{"formula": "amorphous HfO2 with 6.7 F per nm²", "case": "reaction HfCl4 → HfCl3* + Cl* at a full inhibitor layer of aniline (bound by aniline → aniline*; 3.3 per nm²), 1.19 nm² cell, gas at 10 Pa", "xc": "transition-state theory on rev-vdW-DF2//r2SCAN+rVV10", "remark": "not checked against measurements; a surface atom is drawn up, over an unknown barrier; from a constrained structure, not a true saddle; one patch of a glass that a learned potential made; the product can fall back, so it assumes a further step that takes 1 s; the slab has a lower form; the true top may be higher; with estimated vibrations", "base-10 logarithm of the per-site net rate in s⁻¹ at 150 °C, assuming no competing reactions": -10.0, "base-10 logarithm of the per-site net rate in s⁻¹ at 250 °C, assuming no competing reactions": -10.8, "base-10 logarithm of the per-site net rate in s⁻¹ at 350 °C, assuming no competing reactions": -11.2}